Calculated properties

amorphous SiO2 with 4.1 OH per nm², reaction O-H* + MoCl5 → O-MoCl4* + HCl at a full inhibitor layer of (dimethylamino)trimethylsilane (bound by SiMe3(NMe2) + H* → SiC3H9* + C2H7N; 2.8 per nm²), 1.45 nm² cell, gas at 10 Pa; transition-state theory on HSE06-D3(BJ)//r²SCAN+rVV10 (remark: not checked against measurements; an unconfirmed saddle; one patch of a glass that a learned potential made; the slab has a lower form; with estimated vibrations); log10 of the rate constant of the reaction from the adsorbed state in s⁻¹ (400 °C): -5.8
clean (0001) facet of Ru, reaction RuO4 → RuO3* + O* at a full inhibitor layer of trimethylamine (bound by NMe3 → C3H8N* + ½ H2; 3.2 per nm²), 1.57 nm² cell, gas at 10 Pa; transition-state theory on optB88-vdW//r²SCAN+rVV10 (remark: not checked against measurements; from a constrained structure, not a true saddle; with estimated vibrations); log10 of the rate constant of the reaction from the adsorbed state in s⁻¹ (250 °C): 12.8; log10 of the reverse rate constant in s⁻¹ (250 °C): 9.1; log10 of the reaction probability per collision (250 °C): 0.0
amorphous HfO2 surface bearing 6.7 OH groups per nm², reaction [C5H7O2]* + Ru(EtCp)2 → EtCp* + [C5H7O2]Ru(EtCp)* (Ru(EtCp)2 = bis(ethylcyclopentadienyl)ruthenium) at a full inhibitor layer of acetylacetone (enol) (bound by Hacac + OH* → C5H7O2* + H2O; 3.3 per nm²), less one molecule per cell,, 1.19 nm² cell, gas at 10 Pa; transition-state theory on optB88-vdW//r²SCAN+rVV10 (remark: not checked against measurements; crowded by its periodic images; from a constrained structure, not a true saddle; one patch of a glass that a learned potential made; with estimated vibrations); log10 of the rate constant of the reaction from the adsorbed state in s⁻¹ (250 °C): -34.7
NH2/NH-terminated amorphous Si3N4 (4.3 NH2/nm², 4.3 NH/nm²), reaction N-H* + Mo(MeCp)(CO)2(NO) → N-Mo(CO)2(NO)* + MeCpH (Mo(MeCp)(CO)2(NO) = dicarbonyl(methylcyclopentadienyl)(nitrosyl)molybdenum), 1.16 nm² cell, gas at 10 Pa; transition-state theory on optB88-vdW//r²SCAN+rVV10 (remark: r2SCAN+rVV10 missed its lab check on sticking probabilities; its edge-sharing tetrahedra may be unusually reactive; one patch of a glass that a learned potential made; the slab has a lower form; with estimated vibrations); log10 of the rate constant of the reaction from the adsorbed state in s⁻¹ (250 °C): -0.8
amorphous Al2O3 surface bearing 7.2 OH groups per nm², reaction O-H* + Ru(tmm)(CO)3 → O-Ru(CO)3(tmm·H)* (Ru(tmm)(CO)3 = tricarbonyl(trimethylenemethane)ruthenium) at a full inhibitor layer of acetic acid (bound by AcOH + OH* → C2H3O2* + H2O; 5.4 per nm²), less one molecule per cell,, 1.11 nm² cell, gas at 10 Pa; transition-state theory on rev-vdW-DF2//r²SCAN+rVV10 (remark: not checked against measurements; one patch of a glass that a learned potential made; the reference layer relaxed to a lower form; the slab has a lower form; with estimated vibrations); log10 of the rate constant of the reaction from the adsorbed state in s⁻¹ (250 °C): -6.1